{"compound": "NiSi", "system": "(001) film, about 11 Å thick, with Pt for the outermost Ni", "method": "optB86b-vdW", "work function φ [eV]": 4.76}